Simulation summary

## Sc3O4 [P-3, no. 147]
r2SCAN meta-GGA results
mean atomic volume: 12 Å^3/atom

## InScN [P-3m1, no. 164]
r2SCAN meta-GGA results
density: 4.95 g/cm^3
energy above the convex hull of competing phases: 361 meV per atom
crystal binding energy relative to isolated atoms: 4.83 eV per atom
electronic DOS g(EF): 0.23 per eV per atom

## FeGaO3 [P63/mmc]
r²SCAN+U results
E(lowest collinear) − E(spin spiral): 17.5 meV per magnetic atom
spin-spiral rotation angle per unit length: 756 ° per nm
spin-spiral period: 5 angstrom
departure from collinearity between the closest mutually rotated neighbouring moments in the spiral: 60 °

## Ti3BC [Cmcm]
r2SCAN meta-GGA results
K0: 194 GPa